Relaxed structures from a DFT study of SiHI2 adsorbed on Si-terminated NiSi2(111) precovered with 5.2 CH2CHCH2 per nm²

They can include metastable forms and reference structures, such as a clean host or a free molecule. Learned potentials proposed many of the starting structures, and made any amorphous part.

A slab (C18H31I2Ni36Si73), relaxed in rev-vdW-DF2 with the first 54 atoms held:
160
Lattice="11.5344 0 0 -5.7672 9.9891 0 0 0 32.5" pbc="T T F"
Si 0 2.22 6
Si 3.845 2.22 6
Si 7.69 2.22 6
Si -1.922 5.55 6
Si 1.922 5.55 6
Si 5.767 5.55 6
Si -3.845 8.879 6
Si 0 8.879 6
Si 3.845 8.879 6
Ni 1.922 1.11 6.785
Ni 5.767 1.11 6.785
Ni 9.612 1.11 6.785
Ni 0 4.44 6.785
Ni 3.845 4.44 6.785
Ni 7.69 4.44 6.785
Ni -1.922 7.769 6.785
Ni 1.922 7.769 6.785
Ni 5.767 7.769 6.785
Si 0 0 7.57
Si 3.845 0 7.57
Si 7.69 0 7.57
Si -1.922 3.33 7.57
Si 1.922 3.33 7.57
Si 5.767 3.33 7.57
Si -3.845 6.659 7.57
Si 0 6.659 7.57
Si 3.845 6.659 7.57
Si 1.922 1.11 9.139
Si 5.767 1.11 9.139
Si 9.612 1.11 9.139
Si 0 4.44 9.139
Si 3.845 4.44 9.139
Si 7.69 4.44 9.139
Si -1.922 7.769 9.139
Si 1.922 7.769 9.139
Si 5.767 7.769 9.139
Ni 0 0 9.924
Ni 3.845 0 9.924
Ni 7.69 0 9.924
Ni -1.922 3.33 9.924
Ni 1.922 3.33 9.924
Ni 5.767 3.33 9.924
Ni -3.845 6.659 9.924
Ni 0 6.659 9.924
Ni 3.845 6.659 9.924
Si 0 2.22 10.709
Si 3.845 2.22 10.709
Si 7.69 2.22 10.709
Si -1.922 5.55 10.709
Si 1.922 5.55 10.709
Si 5.767 5.55 10.709
Si -3.845 8.879 10.709
Si 0 8.879 10.709
Si 3.845 8.879 10.709
Si -1.898 3.319 12.289
Si 1.96 3.296 12.281
Si 5.806 3.323 12.299
Si 3.874 6.633 12.284
Si -3.823 6.674 12.295
Si 0.014 6.651 12.281
Si -5.711 9.963 12.294
Si -1.873 9.977 12.297
Si 1.979 9.961 12.294
Ni 0.041 2.192 13.025
Ni 3.889 2.203 13.041
Ni 7.721 2.191 13.031
Ni 1.934 5.518 13.005
Ni -1.918 5.556 13.029
Ni 0.052 8.864 13.026
Ni 5.8 5.558 13.053
Ni 3.924 8.831 13.066
Ni -3.787 8.886 13.089
Si 5.801 1.081 13.847
Si 9.649 1.082 13.762
Si 0.007 4.419 13.755
Si 3.874 4.427 13.767
Si 7.713 4.412 13.799
Si 1.962 7.74 13.764
Si 1.968 1.113 13.883
Si -1.861 7.764 13.864
Si 5.855 7.752 13.897
Si 0.027 2.193 15.442
Si -1.928 5.54 15.443
Si 1.896 5.478 15.402
Si 3.936 2.207 15.479
Si 7.746 2.166 15.499
Si 5.801 5.534 15.503
Si 3.95 8.793 15.479
Si 0.119 8.858 15.477
Si -3.708 8.906 15.552
Ni 9.652 1.021 16
Ni -0.048 4.391 15.991
Ni 3.854 4.443 16.006
Ni 7.685 4.371 16.048
Ni 2.007 7.686 16.001
Ni 5.836 1.065 16.115
Ni -1.795 7.78 16.141
Ni 2.004 1.146 16.177
Ni 5.944 7.754 16.233
Si 0.061 0.062 16.869
Si 5.767 3.294 16.939
Si 9.635 3.273 16.923
Si 1.903 3.407 16.902
Si -3.688 6.555 16.925
Si 0.097 6.557 16.898
Si 3.866 6.605 16.868
Si 2.002 9.908 16.956
Si 3.951 0.019 17.074
C 5.642 7.998 18.337
H 4.163 2.625 18.532
H -2.392 5.477 18.516
C 4.531 7.021 18.625
C 5.417 9.466 18.622
H 9.823 1.713 18.803
H 8.293 2.606 18.769
C 9.396 2.726 18.784
C 5.107 3.159 18.762
C 1.63 3.922 18.847
C -3.164 6.229 18.756
H 6.585 7.685 18.783
H 2.055 8.27 18.799
C 1.795 9.337 18.823
C 0.371 6.093 18.863
H 0.688 9.364 18.882
H 4.372 9.69 18.859
C 1.565 5.333 18.98
H 0.717 3.379 19.121
H -0.541 5.551 19.133
H 2.509 5.872 19.081
H 4.945 6.1 19.061
H -2.635 7.108 19.143
H 4.831 4.147 19.162
H 2.519 3.48 19.309
H 0.403 7.083 19.332
H 3.784 7.425 19.323
H 6.152 1.357 19.395
H -3.573 8.88 19.352
H -5.481 9.867 19.424
H 7.002 4.7 19.532
Si -2.397 9.785 19.46
C 5.863 2.349 19.748
C 7.437 5.675 19.766
C -1.746 3.421 20.043
H 8.126 1.052 20.141
C 2.368 9.956 20.056
H -2.095 4.44 20.215
C 7.141 6.264 20.932
H -0.737 1.782 20.95
C 6.139 2.701 21.008
C -1.077 2.816 21.033
I 2.373 1.434 21.1
H 2.857 8.164 21.109
C 2.836 9.257 21.098
H -3.96 7.225 21.219
I -0.986 8.544 21.163
H 5.828 3.667 21.413
H 6.459 5.8 21.647
H 6.659 2.025 21.687
H -0.85 3.341 21.964
H 3.208 9.763 21.991

A slab (C18H31I2Ni36Si73), relaxed in rev-vdW-DF2 with the first 54 atoms held:
160
Lattice="11.5344 0 0 -5.7672 9.9891 0 0 0 32.5" pbc="T T F"
Si 0 2.22 6
Si 3.845 2.22 6
Si 7.69 2.22 6
Si -1.922 5.55 6
Si 1.922 5.55 6
Si 5.767 5.55 6
Si -3.845 8.879 6
Si 0 8.879 6
Si 3.845 8.879 6
Ni 1.922 1.11 6.785
Ni 5.767 1.11 6.785
Ni 9.612 1.11 6.785
Ni 0 4.44 6.785
Ni 3.845 4.44 6.785
Ni 7.69 4.44 6.785
Ni -1.922 7.769 6.785
Ni 1.922 7.769 6.785
Ni 5.767 7.769 6.785
Si 0 0 7.57
Si 3.845 0 7.57
Si 7.69 0 7.57
Si -1.922 3.33 7.57
Si 1.922 3.33 7.57
Si 5.767 3.33 7.57
Si -3.845 6.659 7.57
Si 0 6.659 7.57
Si 3.845 6.659 7.57
Si 1.922 1.11 9.139
Si 5.767 1.11 9.139
Si 9.612 1.11 9.139
Si 0 4.44 9.139
Si 3.845 4.44 9.139
Si 7.69 4.44 9.139
Si -1.922 7.769 9.139
Si 1.922 7.769 9.139
Si 5.767 7.769 9.139
Ni 0 0 9.924
Ni 3.845 0 9.924
Ni 7.69 0 9.924
Ni -1.922 3.33 9.924
Ni 1.922 3.33 9.924
Ni 5.767 3.33 9.924
Ni -3.845 6.659 9.924
Ni 0 6.659 9.924
Ni 3.845 6.659 9.924
Si 0 2.22 10.709
Si 3.845 2.22 10.709
Si 7.69 2.22 10.709
Si -1.922 5.55 10.709
Si 1.922 5.55 10.709
Si 5.767 5.55 10.709
Si -3.845 8.879 10.709
Si 0 8.879 10.709
Si 3.845 8.879 10.709
Si -1.902 3.324 12.288
Si 1.952 3.317 12.27
Si 5.796 3.315 12.297
Si -3.821 6.646 12.304
Si 0.015 6.643 12.287
Si 3.882 6.63 12.286
Si -5.716 9.97 12.287
Si -1.886 9.971 12.295
Si 1.973 9.957 12.29
Ni 0.039 2.213 13.018
Ni 3.863 2.208 13.026
Ni 7.717 2.191 13.026
Ni 1.942 5.532 13.01
Ni 0.05 8.86 13.029
Ni -1.907 5.538 13.066
Ni 5.798 5.533 13.072
Ni 3.92 8.834 13.058
Ni -3.805 8.864 13.071
Si 9.651 1.093 13.725
Si 1.952 1.098 13.834
Si 5.785 1.095 13.801
Si 0.026 4.429 13.803
Si 3.866 4.426 13.805
Si 1.962 7.741 13.793
Si -1.871 7.757 13.841
Si 7.716 4.403 13.852
Si 5.841 7.729 13.89
Si 0.022 2.219 15.417
Si 3.881 2.215 15.448
Si 1.924 5.523 15.415
Si 7.718 2.162 15.492
Si -1.881 5.526 15.524
Si 5.817 5.495 15.542
Si 3.96 8.798 15.461
Si -3.737 8.856 15.523
Si 0.095 8.858 15.48
Ni 9.645 1.044 15.949
Ni 5.775 1.096 16.046
Ni 2.013 7.737 16.045
Ni 1.953 1.097 16.109
Ni 0.032 4.411 16.064
Ni 3.851 4.431 16.058
Ni 7.722 4.355 16.117
Ni -1.806 7.766 16.105
Ni 5.912 7.72 16.226
Si 0.027 0.048 16.826
Si -1.871 3.257 16.934
Si 1.942 3.316 16.867
Si 3.842 6.605 16.895
Si 1.97 9.94 16.875
Si 3.909 0.021 16.972
Si 5.781 3.278 17.014
Si -3.689 6.565 16.965
Si 0.118 6.625 16.964
C 5.55 8.014 18.334
H 4.228 2.517 18.597
C 4.472 7.013 18.65
C 5.277 9.472 18.56
H -2.493 5.542 18.699
H 4.211 9.676 18.693
H 6.296 0.12 18.76
C 7.394 0.262 18.752
H 9.653 1.714 18.803
C -1.548 2.763 18.789
C 5.026 3.255 18.821
C -3.197 6.384 18.827
H 6.513 7.746 18.763
H 7.567 1.342 18.883
H -0.449 2.745 18.882
H 4.493 4.211 18.943
H 1.855 4.971 18.883
C 0.18 6.426 18.875
H -0.698 5.799 19.105
H 4.906 6.105 19.09
H -2.599 7.255 19.128
Si 3.123 0.079 19.251
H 3.691 7.387 19.319
H -3.736 9.059 19.276
H -0.017 7.401 19.352
H -5.715 9.914 19.408
C 1.376 5.764 19.475
H 6.763 5.117 19.67
H 2.024 8.384 19.822
H 8.264 3.501 19.943
C 9.359 3.483 19.926
C 7.367 6.003 19.879
C 2.201 9.462 19.871
H 6.211 1.919 20.14
C 5.675 2.867 20.102
I 1.946 2.033 20.321
C 1.847 6.007 20.704
C -1.514 4.061 20.936
C 2.831 9.965 20.939
H -0.423 4.073 20.982
H 8.794 1.045 21.053
H 2.693 5.444 21.105
C 7.219 6.622 21.056
C 5.539 3.551 21.244
I -1.201 9.293 21.165
H 4.976 4.488 21.288
H -3.719 7.496 21.327
H 1.394 6.757 21.359
H -2.053 4.562 21.743
H 3.186 9.311 21.738
H 6.499 6.264 21.794
H 5.977 3.192 22.176

A slab (C18H31I2Ni36Si73), relaxed in rev-vdW-DF2 with the first 54 atoms held:
160
Lattice="11.5344 0 0 -5.7672 9.9891 0 0 0 32.5" pbc="T T F"
Si 0 2.22 6
Si 3.845 2.22 6
Si 7.69 2.22 6
Si -1.922 5.55 6
Si 1.922 5.55 6
Si 5.767 5.55 6
Si -3.845 8.879 6
Si 0 8.879 6
Si 3.845 8.879 6
Ni 1.922 1.11 6.785
Ni 5.767 1.11 6.785
Ni 9.612 1.11 6.785
Ni 0 4.44 6.785
Ni 3.845 4.44 6.785
Ni 7.69 4.44 6.785
Ni -1.922 7.769 6.785
Ni 1.922 7.769 6.785
Ni 5.767 7.769 6.785
Si 0 0 7.57
Si 3.845 0 7.57
Si 7.69 0 7.57
Si -1.922 3.33 7.57
Si 1.922 3.33 7.57
Si 5.767 3.33 7.57
Si -3.845 6.659 7.57
Si 0 6.659 7.57
Si 3.845 6.659 7.57
Si 1.922 1.11 9.139
Si 5.767 1.11 9.139
Si 9.612 1.11 9.139
Si 0 4.44 9.139
Si 3.845 4.44 9.139
Si 7.69 4.44 9.139
Si -1.922 7.769 9.139
Si 1.922 7.769 9.139
Si 5.767 7.769 9.139
Ni 0 0 9.924
Ni 3.845 0 9.924
Ni 7.69 0 9.924
Ni -1.922 3.33 9.924
Ni 1.922 3.33 9.924
Ni 5.767 3.33 9.924
Ni -3.845 6.659 9.924
Ni 0 6.659 9.924
Ni 3.845 6.659 9.924
Si 0 2.22 10.709
Si 3.845 2.22 10.709
Si 7.69 2.22 10.709
Si -1.922 5.55 10.709
Si 1.922 5.55 10.709
Si 5.767 5.55 10.709
Si -3.845 8.879 10.709
Si 0 8.879 10.709
Si 3.845 8.879 10.709
Si 7.722 0.006 12.295
Si -1.899 3.339 12.293
Si 1.959 3.307 12.273
Si 5.798 3.332 12.298
Si -3.84 6.657 12.324
Si 0.01 6.665 12.28
Si 3.896 6.656 12.286
Si -5.708 9.966 12.303
Si -1.908 9.961 12.302
Ni 0.038 2.204 13.01
Ni 3.874 2.192 13.013
Ni 1.952 5.54 12.978
Ni -1.901 5.564 13.026
Ni 0.027 8.879 13.026
Ni 3.902 8.867 13.037
Ni 7.72 2.235 13.053
Ni 5.774 5.546 13.104
Ni -3.815 8.858 13.112
Si 9.65 1.098 13.748
Si 0.028 4.443 13.742
Si 1.956 7.749 13.706
Si 5.789 1.108 13.808
Si 3.848 4.401 13.774
Si 7.727 4.46 13.849
Si 1.969 1.107 13.855
Si -1.88 7.762 13.876
Si 5.8 7.767 13.951
Si 0.07 2.23 15.397
Si 2.033 5.538 15.355
Si 3.939 2.224 15.508
Si 7.739 2.228 15.508
Si -1.839 5.559 15.516
Si 0.075 8.855 15.491
Si 3.952 8.921 15.51
Si 5.902 5.646 15.646
Si -3.742 8.931 15.625
Ni 2.028 7.815 15.905
Ni 5.848 1.063 16.047
Ni 9.684 1.154 15.977
Ni 0.106 4.447 15.971
Ni 4.041 4.454 15.993
Ni 2 1.219 16.117
Ni 7.788 4.455 16.107
Ni -1.802 7.75 16.141
Ni 5.837 7.852 16.249
Si -1.806 3.34 16.868
Si 5.889 3.299 16.937
Si 0.23 6.602 16.899
Si 2.014 9.967 16.854
Si 3.94 0.024 16.984
Si 0.057 0.155 16.997
Si 3.644 6.541 17.002
Si -3.723 6.691 17.058
Si 1.353 3.159 17.493
H 3.568 3.876 18.428
C 2.539 5.788 18.537
C 2.544 4.239 18.582
C 1.119 6.399 18.605
C -1.296 3.144 18.701
C 7.952 0.011 18.769
C -0.017 0.905 18.783
C 0.063 2.432 18.785
C 5.781 2.909 18.832
H 3.97 8.666 18.82
H 4.826 2.36 18.912
H -3.16 9.381 18.875
C -2.233 9.985 18.874
H 8.324 1.033 18.969
H 6.571 2.166 19.009
C -3.648 6.603 18.985
H -1.224 4.17 19.107
H 1.169 7.396 19.065
H 3.243 1.012 19.191
H 7.861 5.519 19.195
H 1.182 9.945 19.222
H 0.851 0.476 19.31
H 10.63 0.551 19.326
H 9.467 2.631 19.302
H 0.488 5.777 19.269
H -2.66 6.967 19.308
H 3.072 6.133 19.442
H 5.765 7.058 19.375
C 3.11 9.008 19.41
H 2.266 3.935 19.616
H -0.907 8.37 19.583
C 6.782 7.288 19.716
H 0.52 2.729 19.764
H 5.15 4.812 19.779
C -1.255 9.384 19.819
C 5.861 3.982 19.861
C -4.59 8.133 20.742
C 2.97 8.548 20.657
C 6.728 3.971 20.88
C -0.823 9.971 20.941
H 7.454 3.163 21.01
H 3.69 7.852 21.093
H -3.597 8.386 21.124
H 4.621 0.988 21.225
H 6.092 8.595 21.243
H 2.138 8.854 21.295
H 6.751 4.774 21.618
H -0.144 9.459 21.625
I -0.956 5.695 21.97
Si 0.404 3.537 22.148
I 10.238 1.669 22.445
H 0.882 3.675 23.581

A slab (C18H31I2Ni36Si73), relaxed in rev-vdW-DF2 with the first 54 atoms held:
160
Lattice="11.5344 0 0 -5.7672 9.9891 0 0 0 32.5" pbc="T T F"
Si 0 2.22 6
Si 3.845 2.22 6
Si 7.69 2.22 6
Si -1.922 5.55 6
Si 1.922 5.55 6
Si 5.767 5.55 6
Si -3.845 8.879 6
Si 0 8.879 6
Si 3.845 8.879 6
Ni 1.922 1.11 6.785
Ni 5.767 1.11 6.785
Ni 9.612 1.11 6.785
Ni 0 4.44 6.785
Ni 3.845 4.44 6.785
Ni 7.69 4.44 6.785
Ni -1.922 7.769 6.785
Ni 1.922 7.769 6.785
Ni 5.767 7.769 6.785
Si 0 0 7.57
Si 3.845 0 7.57
Si 7.69 0 7.57
Si -1.922 3.33 7.57
Si 1.922 3.33 7.57
Si 5.767 3.33 7.57
Si -3.845 6.659 7.57
Si 0 6.659 7.57
Si 3.845 6.659 7.57
Si 1.922 1.11 9.139
Si 5.767 1.11 9.139
Si 9.612 1.11 9.139
Si 0 4.44 9.139
Si 3.845 4.44 9.139
Si 7.69 4.44 9.139
Si -1.922 7.769 9.139
Si 1.922 7.769 9.139
Si 5.767 7.769 9.139
Ni 0 0 9.924
Ni 3.845 0 9.924
Ni 7.69 0 9.924
Ni -1.922 3.33 9.924
Ni 1.922 3.33 9.924
Ni 5.767 3.33 9.924
Ni -3.845 6.659 9.924
Ni 0 6.659 9.924
Ni 3.845 6.659 9.924
Si 0 2.22 10.709
Si 3.845 2.22 10.709
Si 7.69 2.22 10.709
Si -1.922 5.55 10.709
Si 1.922 5.55 10.709
Si 5.767 5.55 10.709
Si -3.845 8.879 10.709
Si 0 8.879 10.709
Si 3.845 8.879 10.709
Si 7.722 0.005 12.295
Si -1.898 3.339 12.293
Si 1.957 3.308 12.272
Si 5.798 3.332 12.298
Si -3.84 6.657 12.324
Si 0.009 6.665 12.28
Si 3.895 6.655 12.286
Si -5.708 9.966 12.304
Si -1.908 9.962 12.302
Ni 0.039 2.205 13.011
Ni 3.873 2.194 13.012
Ni 1.95 5.54 12.978
Ni -1.903 5.564 13.025
Ni 0.025 8.879 13.027
Ni 3.902 8.864 13.037
Ni 7.72 2.235 13.052
Ni 5.773 5.546 13.106
Ni -3.814 8.858 13.113
Si 9.651 1.097 13.745
Si 0.027 4.445 13.747
Si 1.955 7.748 13.706
Si 5.788 1.108 13.802
Si 3.846 4.402 13.776
Si 7.728 4.46 13.848
Si 1.969 1.107 13.857
Si -1.881 7.76 13.879
Si 5.801 7.767 13.952
Si 0.074 2.231 15.401
Si 2.031 5.542 15.355
Si 3.938 2.226 15.503
Si 7.744 2.224 15.506
Si -1.837 5.557 15.516
Si 0.071 8.853 15.492
Si 3.955 8.918 15.512
Si 5.906 5.644 15.646
Si -3.741 8.931 15.629
Ni 2.026 7.817 15.906
Ni 5.846 1.065 16.039
Ni 9.69 1.15 15.974
Ni 0.106 4.448 15.976
Ni 4.041 4.458 15.994
Ni 2.002 1.22 16.119
Ni 7.794 4.449 16.105
Ni -1.802 7.746 16.145
Ni 5.838 7.851 16.249
Si 2.013 9.971 16.84
Si -1.798 3.336 16.871
Si 5.893 3.298 16.929
Si 0.235 6.601 16.916
Si 3.941 0.023 16.984
Si 0.064 0.155 17.001
Si 3.652 6.554 16.997
Si -3.723 6.688 17.059
Si 1.346 3.163 17.501
H 3.593 3.895 18.318
C 2.574 4.243 18.542
C 2.558 5.794 18.531
C 1.138 6.401 18.622
C 7.939 0.029 18.75
C -1.296 3.134 18.703
C 0.006 0.895 18.787
C 0.073 2.432 18.81
C 5.759 2.902 18.82
H 3.916 8.625 18.778
H 8.28 1.062 18.947
H 4.794 2.37 18.885
H -3.151 9.367 18.875
C -2.219 9.965 18.877
H 6.534 2.144 19.002
C -3.658 6.571 18.983
H -1.231 4.156 19.116
H 1.191 7.397 19.086
H 3.268 0.991 19.208
H 7.819 5.484 19.173
H 1.166 9.94 19.194
H 0.879 0.472 19.308
H 10.658 0.529 19.331
H 9.463 2.615 19.294
H 0.516 5.771 19.288
H -2.663 6.902 19.318
H 3.092 6.116 19.446
H 5.765 7.065 19.392
C 3.115 9.046 19.4
H 2.377 3.918 19.586
H -0.922 8.321 19.572
C 6.789 7.269 19.73
H 0.505 2.72 19.79
H 5.136 4.802 19.781
C -1.244 9.343 19.811
C 5.838 3.964 19.86
C 3.049 8.686 20.685
C -4.556 8.088 20.771
C 6.68 3.926 20.898
C -0.788 9.919 20.93
H 7.388 3.102 21.031
H 3.76 7.979 21.119
H 4.681 0.942 21.22
H -3.555 8.308 21.152
H 6.136 8.55 21.288
H 2.277 9.072 21.355
H -0.115 9.385 21.604
H 6.691 4.716 21.651
I -1.204 5.352 21.924
I 2.839 4.883 22.421
Si 0.885 6.459 22.901
H 0.659 6.099 24.359

A slab (C18H31I2Ni36Si73), relaxed in rev-vdW-DF2 with the first 54 atoms held:
160
Lattice="11.5344 0 0 -5.7672 9.9891 0 0 0 32.5" pbc="T T F"
Si 0 2.22 6
Si 3.845 2.22 6
Si 7.69 2.22 6
Si -1.922 5.55 6
Si 1.922 5.55 6
Si 5.767 5.55 6
Si -3.845 8.879 6
Si 0 8.879 6
Si 3.845 8.879 6
Ni 1.922 1.11 6.785
Ni 5.767 1.11 6.785
Ni 9.612 1.11 6.785
Ni 0 4.44 6.785
Ni 3.845 4.44 6.785
Ni 7.69 4.44 6.785
Ni -1.922 7.769 6.785
Ni 1.922 7.769 6.785
Ni 5.767 7.769 6.785
Si 0 0 7.57
Si 3.845 0 7.57
Si 7.69 0 7.57
Si -1.922 3.33 7.57
Si 1.922 3.33 7.57
Si 5.767 3.33 7.57
Si -3.845 6.659 7.57
Si 0 6.659 7.57
Si 3.845 6.659 7.57
Si 1.922 1.11 9.139
Si 5.767 1.11 9.139
Si 9.612 1.11 9.139
Si 0 4.44 9.139
Si 3.845 4.44 9.139
Si 7.69 4.44 9.139
Si -1.922 7.769 9.139
Si 1.922 7.769 9.139
Si 5.767 7.769 9.139
Ni 0 0 9.924
Ni 3.845 0 9.924
Ni 7.69 0 9.924
Ni -1.922 3.33 9.924
Ni 1.922 3.33 9.924
Ni 5.767 3.33 9.924
Ni -3.845 6.659 9.924
Ni 0 6.659 9.924
Ni 3.845 6.659 9.924
Si 0 2.22 10.709
Si 3.845 2.22 10.709
Si 7.69 2.22 10.709
Si -1.922 5.55 10.709
Si 1.922 5.55 10.709
Si 5.767 5.55 10.709
Si -3.845 8.879 10.709
Si 0 8.879 10.709
Si 3.845 8.879 10.709
Si -1.884 3.322 12.289
Si 1.955 3.296 12.279
Si 5.806 3.318 12.29
Si 0.011 6.647 12.277
Si 3.867 6.622 12.284
Si -3.819 6.653 12.296
Si -5.71 9.977 12.297
Si -1.884 9.972 12.288
Si 1.986 9.965 12.28
Ni 3.885 2.196 13.034
Ni 7.727 2.195 13.017
Ni 1.906 5.502 13.036
Ni 0.049 8.874 13.013
Ni 0.047 2.218 13.068
Ni -1.898 5.545 13.059
Ni 5.795 5.545 13.053
Ni 3.931 8.829 13.052
Ni -3.795 8.866 13.064
Si 9.647 1.082 13.748
Si 3.869 4.417 13.749
Si 1.961 7.745 13.71
Si 1.971 1.092 13.845
Si 5.808 1.093 13.823
Si 7.716 4.405 13.798
Si -1.861 7.768 13.832
Si -0.003 4.417 13.872
Si 5.858 7.739 13.889
Si 1.895 5.484 15.419
Si 0.132 8.896 15.428
Si 0.059 2.224 15.49
Si 3.951 2.18 15.456
Si 7.754 2.161 15.455
Si -1.91 5.542 15.466
Si 5.809 5.509 15.495
Si 3.99 8.811 15.451
Si -3.711 8.87 15.522
Ni 2.046 7.723 15.934
Ni 9.674 1.031 15.979
Ni 3.848 4.425 15.988
Ni 7.699 4.368 16.049
Ni 2.013 1.095 16.121
Ni 5.85 1.08 16.099
Ni -1.779 7.787 16.099
Ni -0.047 4.429 16.215
Ni 5.945 7.722 16.229
Si 3.884 6.604 16.809
Si 0.134 6.728 16.838
Si 0.069 0.033 16.854
Si 9.577 3.226 16.919
Si 2.011 3.3 16.861
Si 5.77 3.291 16.944
Si -3.669 6.56 16.924
Si 2.012 9.923 16.939
Si 3.965 0.016 17.055
C 0.294 4.708 18.314
C 5.575 7.95 18.328
H 4.129 2.704 18.576
C 1.375 3.708 18.611
H -2.324 5.535 18.562
C 0.584 6.155 18.592
C 4.426 7 18.601
C 5.394 9.428 18.605
H 8.234 2.444 18.695
H 9.811 1.637 18.761
C 9.327 2.623 18.759
C 5.105 3.197 18.768
H -0.653 4.426 18.773
C -3.131 6.265 18.758
H 1.646 6.333 18.813
H 6.495 7.603 18.791
H 1.946 8.271 18.779
H 0.651 9.435 18.845
C 1.755 9.35 18.8
H 4.355 9.683 18.836
H 0.942 2.783 19.019
H 4.8 6.083 19.08
H -2.643 7.167 19.142
H 4.869 4.197 19.163
H 3.645 7.427 19.241
H 2.141 4.072 19.314
H -3.594 8.932 19.327
H 6.122 1.375 19.398
H -0.031 6.583 19.396
H -5.501 9.804 19.417
Si -2.387 9.799 19.43
H 7.009 4.742 19.501
C 5.861 2.377 19.746
C 7.449 5.71 19.75
C 2.343 9.926 20.047
C -1.899 3.292 20.057
H 8.111 1.019 20.166
H -2.364 4.256 20.273
H -0.703 1.735 20.88
C 7.128 6.298 20.911
C -1.159 2.718 21.015
C 6.171 2.731 20.997
I 2.487 1.509 21.057
H 2.817 8.105 21.056
I -0.979 8.514 21.101
C 2.806 9.198 21.069
H -3.974 7.256 21.21
H 5.89 3.705 21.402
H 6.425 5.837 21.607
H 6.69 2.048 21.671
H -0.988 3.216 21.971
H 3.183 9.68 21.974

A slab (C18H30Ni36Si72), relaxed in rev-vdW-DF2 with the first 54 atoms held:
156
Lattice="11.5344 0 0 -5.7672 9.9891 0 0 0 32.5" pbc="T T F"
Si 0 2.22 6
Si 3.845 2.22 6
Si 7.69 2.22 6
Si -1.922 5.55 6
Si 1.922 5.55 6
Si 5.767 5.55 6
Si -3.845 8.879 6
Si 0 8.879 6
Si 3.845 8.879 6
Ni 1.922 1.11 6.785
Ni 5.767 1.11 6.785
Ni 9.612 1.11 6.785
Ni 0 4.44 6.785
Ni 3.845 4.44 6.785
Ni 7.69 4.44 6.785
Ni -1.922 7.769 6.785
Ni 1.922 7.769 6.785
Ni 5.767 7.769 6.785
Si 0 0 7.57
Si 3.845 0 7.57
Si 7.69 0 7.57
Si -1.922 3.33 7.57
Si 1.922 3.33 7.57
Si 5.767 3.33 7.57
Si -3.845 6.659 7.57
Si 0 6.659 7.57
Si 3.845 6.659 7.57
Si 1.922 1.11 9.139
Si 5.767 1.11 9.139
Si 9.612 1.11 9.139
Si 0 4.44 9.139
Si 3.845 4.44 9.139
Si 7.69 4.44 9.139
Si -1.922 7.769 9.139
Si 1.922 7.769 9.139
Si 5.767 7.769 9.139
Ni 0 0 9.924
Ni 3.845 0 9.924
Ni 7.69 0 9.924
Ni -1.922 3.33 9.924
Ni 1.922 3.33 9.924
Ni 5.767 3.33 9.924
Ni -3.845 6.659 9.924
Ni 0 6.659 9.924
Ni 3.845 6.659 9.924
Si 0 2.22 10.709
Si 3.845 2.22 10.709
Si 7.69 2.22 10.709
Si -1.922 5.55 10.709
Si 1.922 5.55 10.709
Si 5.767 5.55 10.709
Si -3.845 8.879 10.709
Si 0 8.879 10.709
Si 3.845 8.879 10.709
Si -1.903 3.321 12.29
Si 1.952 3.319 12.268
Si 5.801 3.32 12.296
Si -3.822 6.647 12.298
Si 0.012 6.644 12.286
Si 3.884 6.628 12.29
Si -5.719 9.97 12.286
Si -1.887 9.978 12.284
Si 1.974 9.956 12.291
Ni 0.039 2.214 13.022
Ni 3.868 2.215 13.029
Ni 7.719 2.191 13.036
Ni 1.942 5.533 13.012
Ni 0.042 8.866 13.027
Ni -1.913 5.533 13.063
Ni 5.802 5.534 13.08
Ni 3.92 8.832 13.065
Ni -3.803 8.869 13.062
Si 1.957 1.1 13.833
Si 5.788 1.097 13.808
Si 9.652 1.093 13.751
Si 0.023 4.429 13.805
Si 3.867 4.43 13.81
Si 1.957 7.745 13.791
Si -1.873 7.752 13.832
Si 7.716 4.401 13.878
Si 5.849 7.735 13.9
Si 0.03 2.215 15.417
Si 3.889 2.229 15.432
Si 1.912 5.537 15.422
Si 7.74 2.152 15.509
Si -1.89 5.51 15.518
Si 3.965 8.789 15.476
Si -3.735 8.857 15.488
Si 0.078 8.873 15.465
Si 5.821 5.497 15.56
Ni 9.666 1.025 15.984
Ni 1.999 7.752 16.04
Ni 1.977 1.101 16.11
Ni 5.781 1.106 16.059
Ni 0.022 4.411 16.07
Ni 3.841 4.457 16.064
Ni -1.807 7.743 16.095
Ni 7.718 4.342 16.156
Ni 5.925 7.725 16.235
Si 0.049 0.046 16.845
Si 1.933 3.317 16.847
Si 3.849 6.631 16.899
Si 1.978 9.939 16.902
Si -1.863 9.97 16.919
Si -1.858 3.248 16.959
Si 5.74 3.264 17.035
Si -3.678 6.563 16.967
Si 0.115 6.634 16.972
C 5.614 8.041 18.342
H 3.945 3.019 18.601
C 4.398 7.207 18.643
H 6.506 7.586 18.747
C 5.618 9.52 18.655
H 0.466 9.947 18.722
C 7.305 0.229 18.773
H 9.517 1.72 18.826
C -1.547 2.715 18.808
H 1.895 5.021 18.818
H -2.361 5.783 18.758
C -3.182 6.516 18.842
H 7.341 1.322 18.914
H -0.455 2.565 18.878
C 4.976 3.331 18.859
C 0.22 6.468 18.895
H 4.924 4.401 19.117
H -2.732 7.488 19.106
H 3.59 7.771 19.117
H 4.696 9.877 19.127
H -0.646 5.841 19.168
H 4.645 6.357 19.297
H -5.048 9.821 19.262
C 1.436 5.796 19.448
H 0.044 7.453 19.363
H 6.888 5.113 19.678
H 5.279 1.435 19.909
C 9.473 3.514 19.946
C 7.424 6.04 19.9
H 2.006 8.423 19.936
C 2.147 9.507 19.923
C 5.425 2.514 20.014
H 8.385 3.629 19.991
C 1.95 5.996 20.667
H -0.227 3.941 20.932
C -1.315 4.045 20.921
C 8.539 0.089 20.961
H 8.693 1.168 21.031
H 2.814 5.424 21.015
C 7.23 6.643 21.079
C 5.898 2.976 21.179
H -3.786 7.571 21.336
H 6.033 4.042 21.371
H 1.523 6.721 21.366
H -1.772 4.614 21.733
H 6.543 6.24 21.825
H 3.155 9.47 21.784
H 6.159 2.294 21.989
